DFT results

## Si3Ge in the P-4m2 structure with 3.12% substitution of Ge by Bi (3.8×10²⁰ cm⁻³), ordered alloy, periodic dopants in charge state q = 0, undoped lattice parameters from r2SCAN, w/o SOC
r2SCAN meta-GGA results
remark: the same calculation in HSE06 missed its lab check; the sampled k-points may miss some valleys
optical effective mass of the electrons: 0.417 m_e
unscreened plasma energy: 1.12 eV